formula & space group & system & theory & result \\
\hline
Zn3Cd4MgO8 & Pm & +2.4% uniaxial strain along [001], other dimensions held & PBEsol & energy difference ΔE with respect to the unstrained lattice 3.690 meV atom⁻¹; uniaxial stress (tension positive) 3.790 GPa \\
rhodochrosite (MnCO3) & R-3c & +2% biaxial strain in the (10-10) plane, other dimensions held & r2SCAN & calculated band gap 3.56 eV \\